{"formula": "low-density amorphous InGaZnO₄ (5.24 g/cm³)", "case": "In atom (with a share of the trapped electrons; neighbours O at 2.06, 2.10, 2.24 and 2.60 Å; nearest metal In at 2.78 Å; 4.71 Å from the defect) at interstitial H (charge -1; as a hydroxyl; nearest metals Zn at 2.3 Å, Zn at 2.6 Å, In at 2.9 Å, In at 3.0 Å and In at 3.3 Å)", "xc": "r²SCAN", "remark": "not checked against measurements; a learned potential made the glass; metals trap two of the electrons, and in HSE06 such forms are almost never as stable as charge +1; without the cell's charged background, about 0.2 eV higher per unit of positive charge; with the core hole its sign may differ", "initial-state In 1s binding-energy shift (relative to its element's mean in the defect-free film) [eV]": 0.74, "initial-state In 1s binding-energy shift (relative to the same atom without the defect) [eV]": -0.37}
{"formula": "amorphous mixed oxide of indium, gallium and zinc in the atomic proportions 2:1:2", "case": "In atom (bonded to 5 O; to 6 O without the defect; 2.37 Å from the defect) at an O vacancy (charge +2; the missing O was bonded to 2 In, 1 Ga and 1 Zn; nearest metals Zn at 2.0 Å, Ga at 2.4 Å, In at 2.4 Å, In at 2.4 Å and Zn at 3.2 Å)", "xc": "r²SCAN", "remark": "not checked against measurements; a learned potential made the glass; includes a lasting rearrangement of the glass; without the cell's charged background, about 0.2 eV higher per unit of positive charge; with the core hole its sign may differ", "initial-state In 1s binding-energy shift (relative to its element's mean in the defect-free film) [eV]": 0.21, "initial-state In 1s binding-energy shift (relative to the same atom without the defect) [eV]": 0.49}
{"formula": "amorphous mixed oxide of indium, gallium and zinc in the atomic proportions 10:1:1", "case": "In atom (bonded to 6 O; 2.92 Å from the defect) at interstitial H (charge -1; as a hydroxyl; nearest metals In at 2.6 Å, In at 2.7 Å, In at 2.7 Å, In at 2.8 Å and In at 2.9 Å)", "xc": "r²SCAN", "remark": "not checked against measurements; a learned potential made the glass; it may ionize in a larger cell; metals trap two of the electrons, and in HSE06 such forms are almost never as stable as charge +1; without the cell's charged background, about 0.2 eV higher per unit of positive charge; with the core hole its sign may differ", "initial-state In 1s binding-energy shift (relative to its element's mean in the defect-free film) [eV]": 0.12, "initial-state In 1s binding-energy shift (relative to the same atom without the defect) [eV]": 0.09}
{"formula": "amorphous mixed oxide of indium, gallium and zinc in the atomic proportions 5:1:3", "case": "In atom (with a share of the trapped electrons; neighbours O at 2.11, 2.14, 2.16 and 2.16 Å; nearest metal In at 2.80 Å; 5.32 Å from the defect) at interstitial H (charge -1; as a hydroxyl; nearest metals Ga at 2.4 Å, Ga at 2.6 Å, Zn at 2.6 Å, In at 2.7 Å and In at 2.8 Å)", "xc": "r²SCAN", "remark": "not checked against measurements; a learned potential made the glass; it may ionize in a larger cell; metals trap two of the electrons, and in HSE06 such forms are almost never as stable as charge +1; includes a lasting rearrangement of the glass; without the cell's charged background, about 0.2 eV higher per unit of positive charge; with the core hole its sign may differ", "initial-state In 1s binding-energy shift (relative to its element's mean in the defect-free film) [eV]": 0.08, "initial-state In 1s binding-energy shift (relative to the same atom without the defect) [eV]": -0.39}
{"formula": "amorphous oxide of In and Ga in the atomic ratio 1:1", "case": "In atom (bonded to 6 O; 3.78 Å from the defect) at an O vacancy holding two H (charge +2; as one H on metal and a hydroxyl; the missing O was bonded to 1 In and 2 Ga; nearest metals In at 2.0 Å, Ga at 2.2 Å, Ga at 2.2 Å, Ga at 3.2 Å and In at 3.3 Å)", "xc": "r²SCAN", "remark": "not checked against measurements; a learned potential made the glass; the structure isn't a minimum in HSE06; without the cell's charged background, about 0.2 eV higher per unit of positive charge; with the core hole its sign may differ", "initial-state In 1s binding-energy shift (relative to its element's mean in the defect-free film) [eV]": -0.04, "initial-state In 1s binding-energy shift (relative to the same atom without the defect) [eV]": 0.14}
{"formula": "amorphous mixed oxide of indium, gallium and zinc in the atomic proportions 4:2:3", "case": "In atom (neighbours O at 2.07, 2.11, 2.12 and 2.13 Å; H at 1.89 Å; nearest metal In at 3.25 Å; 1.89 Å from the defect) at an O vacancy holding one H (charge +1; as H on metal; the missing O was bonded to 3 In and 1 Zn; nearest metals In at 2.1 Å, In at 2.3 Å, Zn at 2.4 Å, In at 2.7 Å and Zn at 3.1 Å)", "xc": "r²SCAN", "remark": "not checked against measurements; a learned potential made the glass; without the cell's charged background, about 0.2 eV higher per unit of positive charge; with the core hole its sign may differ", "initial-state In 1s binding-energy shift (relative to its element's mean in the defect-free film) [eV]": 0.05, "initial-state In 1s binding-energy shift (relative to the same atom without the defect) [eV]": 0.20}
{"formula": "amorphous mixed oxide of indium, gallium and zinc in the atomic proportions 4:1:1", "case": "In atom (bonded to 5 O; 3.59 Å from the defect) at an O vacancy (charge +2; the missing O was bonded to 3 In and 1 Ga; nearest metals Ga at 1.6 Å, In at 2.1 Å, In at 2.5 Å, In at 2.8 Å and In at 3.3 Å)", "xc": "r²SCAN", "remark": "not checked against measurements; a learned potential made the glass; without the cell's charged background, about 0.2 eV higher per unit of positive charge; with the core hole its sign may differ", "initial-state In 1s binding-energy shift (relative to its element's mean in the defect-free film) [eV]": 0.18, "initial-state In 1s binding-energy shift (relative to the same atom without the defect) [eV]": -0.32}
{"formula": "amorphous In-Ga-Zn oxide (In:Ga:Zn = 2:1:1)", "case": "In atom (bonded to 5 O; 3.14 Å from the defect) at an O vacancy holding two H (charge +2; as one H on metal and a hydroxyl; the missing O was bonded to 3 In; nearest metals In at 1.9 Å, In at 2.1 Å, In at 2.3 Å, In at 3.1 Å and Ga at 3.3 Å)", "xc": "r²SCAN", "remark": "not checked against measurements; a learned potential made the glass; without the cell's charged background, about 0.2 eV higher per unit of positive charge; with the core hole its sign may differ", "initial-state In 1s binding-energy shift (relative to its element's mean in the defect-free film) [eV]": 0.36, "initial-state In 1s binding-energy shift (relative to the same atom without the defect) [eV]": 0.33}
{"formula": "amorphous oxide of In and Ga in the atomic ratio 3:1", "case": "In atom (bonded to 6 O; 2.71 Å from the defect) at interstitial H (charge +1; as a hydroxyl; nearest metals In at 2.7 Å, In at 2.8 Å, In at 2.8 Å, Ga at 3.0 Å and In at 3.2 Å)", "xc": "r²SCAN", "remark": "not checked against measurements; a learned potential made the glass; includes a lasting rearrangement of the glass; without the cell's charged background, about 0.2 eV higher per unit of positive charge; with the core hole its sign may differ", "initial-state In 1s binding-energy shift (relative to its element's mean in the defect-free film) [eV]": -0.46, "initial-state In 1s binding-energy shift (relative to the same atom without the defect) [eV]": 0.13}
{"formula": "amorphous mixed oxide of indium, gallium and zinc in the atomic proportions 1:2:1", "case": "In atom (bonded to 5 O and 1 H; to 5 O without the defect; 1.90 Å from the defect) at an O vacancy holding one H (charge +1; as H on metal; the missing O was bonded to 1 In and 2 Ga; nearest metals Ga at 1.9 Å, In at 2.0 Å, Ga at 2.9 Å, In at 3.1 Å and Zn at 3.3 Å)", "xc": "r²SCAN", "remark": "not checked against measurements; a learned potential made the glass; includes a lasting rearrangement of the glass; without the cell's charged background, about 0.2 eV higher per unit of positive charge; with the core hole its sign may differ", "initial-state In 1s binding-energy shift (relative to its element's mean in the defect-free film) [eV]": 0.48, "initial-state In 1s binding-energy shift (relative to the same atom without the defect) [eV]": 0.07}
{"formula": "amorphous mixed oxide of indium, gallium and zinc in the atomic proportions 5:1:6", "case": "In atom (with a share of the trapped electrons; neighbours O at 2.07, 2.20 and 2.41 Å; H at 2.19 Å; nearest metal Zn at 2.61 Å; 2.18 Å from the defect) at an O vacancy holding one H (charge -1; as H on metal; the missing O was bonded to 1 In, 1 Ga and 1 Zn; nearest metals Ga at 1.6 Å, In at 2.2 Å, Zn at 2.9 Å, In at 3.3 Å and In at 3.5 Å)", "xc": "r²SCAN", "remark": "not checked against measurements; a learned potential made the glass; it may ionize in a larger cell; metals trap two of the electrons, and in HSE06 such forms are almost never as stable as charge +1; without the cell's charged background, about 0.2 eV higher per unit of positive charge; with the core hole its sign may differ", "initial-state In 1s binding-energy shift (relative to its element's mean in the defect-free film) [eV]": 0.16, "initial-state In 1s binding-energy shift (relative to the same atom without the defect) [eV]": 0.30}
{"formula": "amorphous mixed oxide of indium, gallium and zinc in the atomic proportions 3:1:1", "case": "In atom (bonded to 6 O; 3.14 Å from the defect) at interstitial H (charge -1; as H on metal; nearest metals In at 1.8 Å, Ga at 1.8 Å, In at 3.1 Å, Ga at 3.1 Å and In at 3.4 Å)", "xc": "r²SCAN", "remark": "not checked against measurements; a learned potential made the glass; usually not the lowest form at this charge; without the cell's charged background, about 0.2 eV higher per unit of positive charge; with the core hole its sign may differ", "initial-state In 1s binding-energy shift (relative to its element's mean in the defect-free film) [eV]": -0.13, "initial-state In 1s binding-energy shift (relative to the same atom without the defect) [eV]": -0.01}
{"formula": "amorphous mixed oxide of indium, gallium and zinc in the atomic proportions 1:4:1", "case": "In atom (bonded to 5 O; 3.92 Å from the defect) at interstitial H (charge +1; as a hydroxyl; nearest metals Ga at 2.4 Å, Ga at 2.5 Å, Ga at 2.6 Å, Ga at 2.6 Å and In at 2.7 Å)", "xc": "r²SCAN", "remark": "not checked against measurements; a learned potential made the glass; without the cell's charged background, about 0.2 eV higher per unit of positive charge; with the core hole its sign may differ", "initial-state In 1s binding-energy shift (relative to its element's mean in the defect-free film) [eV]": 0.34, "initial-state In 1s binding-energy shift (relative to the same atom without the defect) [eV]": 0.02}
{"formula": "amorphous oxide of In and Zn in the atomic ratio 1:3", "case": "In atom (with a share of the trapped electrons; neighbours O at 2.11, 2.18, 2.21 and 2.28 Å; nearest metal In at 3.02 Å; 1.96 Å from the defect) at an O vacancy (charge 0; the missing O was bonded to 3 In and 1 Zn; nearest metals In at 2.0 Å, In at 2.0 Å, In at 2.7 Å, Zn at 2.7 Å and Zn at 2.9 Å)", "xc": "r²SCAN", "remark": "not checked against measurements; a learned potential made the glass; it may ionize in a larger cell; with the core hole its sign may differ", "initial-state In 1s binding-energy shift (relative to its element's mean in the defect-free film) [eV]": 0.43, "initial-state In 1s binding-energy shift (relative to the same atom without the defect) [eV]": 0.26}
{"formula": "amorphous mixed oxide of indium, gallium and zinc in the atomic proportions 2:1:3", "case": "In atom (bonded to 5 O; 3.67 Å from the defect) at an O vacancy holding one H (charge +1; as H on metal; the missing O was bonded to 1 In, 1 Ga and 2 Zn; nearest metals Ga at 1.8 Å, Zn at 2.0 Å, Zn at 2.4 Å, In at 2.6 Å and Zn at 3.5 Å)", "xc": "r²SCAN", "remark": "not checked against measurements; a learned potential made the glass; without the cell's charged background, about 0.2 eV higher per unit of positive charge; with the core hole its sign may differ", "initial-state In 1s binding-energy shift (relative to its element's mean in the defect-free film) [eV]": 0.09, "initial-state In 1s binding-energy shift (relative to the same atom without the defect) [eV]": 0.07}
{"formula": "amorphous oxide of In and Zn in the atomic ratio 1:1", "case": "In atom (bonded to 5 O; 2.68 Å from the defect) at interstitial H (charge -1; as a hydroxyl; nearest metals Zn at 2.5 Å, In at 2.6 Å, In at 2.7 Å, Zn at 2.8 Å and In at 2.8 Å)", "xc": "r²SCAN", "remark": "not checked against measurements; a learned potential made the glass; it may ionize in a larger cell; metals trap two of the electrons, and in HSE06 such forms are almost never as stable as charge +1; includes a lasting rearrangement of the glass; without the cell's charged background, about 0.2 eV higher per unit of positive charge; with the core hole its sign may differ", "initial-state In 1s binding-energy shift (relative to its element's mean in the defect-free film) [eV]": 0.46, "initial-state In 1s binding-energy shift (relative to the same atom without the defect) [eV]": -0.20}
{"formula": "amorphous mixed oxide of indium, gallium and zinc in the atomic proportions 3:1:2", "case": "In atom (bonded to 5 O; 3.54 Å from the defect) at an O vacancy (charge 0; the missing O was bonded to 1 In, 1 Ga and 2 Zn; nearest metals Ga at 1.8 Å, Zn at 1.9 Å, Zn at 2.4 Å, In at 2.5 Å and In at 3.4 Å)", "xc": "r²SCAN", "remark": "not checked against measurements; a learned potential made the glass; with the core hole its sign may differ", "initial-state In 1s binding-energy shift (relative to its element's mean in the defect-free film) [eV]": 0.45, "initial-state In 1s binding-energy shift (relative to the same atom without the defect) [eV]": 0.06}
{"formula": "amorphous oxide of In and Zn in the atomic ratio 5:1", "case": "In atom (bonded to 6 O; 3.23 Å from the defect) at interstitial H (charge -1; as H on metal; nearest metals In at 1.9 Å, In at 2.0 Å, In at 2.2 Å, In at 3.2 Å and Zn at 3.3 Å)", "xc": "r²SCAN", "remark": "not checked against measurements; a learned potential made the glass; usually not the lowest form at this charge; without the cell's charged background, about 0.2 eV higher per unit of positive charge; with the core hole its sign may differ", "initial-state In 1s binding-energy shift (relative to its element's mean in the defect-free film) [eV]": 0.03, "initial-state In 1s binding-energy shift (relative to the same atom without the defect) [eV]": -0.04}